compound; system; theory; remark; C_Q(¹⁷O) [MHz]
a-InGaZnO4 obtained at a quenching rate of 3 K ps⁻¹; "O atom (bonded to 3 Ga; 3.92 Å from the defect) at an O vacancy holding two H (charge 0; as two H on metals; the missing O was bonded to 2 In, 1 Ga and 1 Zn; nearest metals Ga at 1.7 Å, Zn at 2.0 Å, In at 2.2 Å, In at 2.6 Å and Zn at 3.3 Å)"; HSE06 on r²SCAN geometries; "such values missed their lab check; a learned potential made the glass"; 4.60